{"formula": "AgAuAl", "sg": "Cmcm, No. 63", "xc": "LDA", "remark": "doubtful: it includes the strain energy of another functional's geometry", "energy relative to the Fmm2 ordering [meV/atom]": -12.54}
{"formula": "Cs₂SnBrCl₃I₂", "sg": "Aem2, No. 39", "xc": "PBE0-1/3", "remark": "doubtful: it includes the strain energy of another functional's geometry", "energy relative to the Fmm2 ordering [meV/atom]": 4.749}
{"formula": "Cu₂HgSnS₂Se₂", "sg": "Ama2, No. 40", "xc": "LDA", "remark": "doubtful: it includes the strain energy of another functional's geometry", "energy relative to the Fmm2 ordering [meV/atom]": 12.81}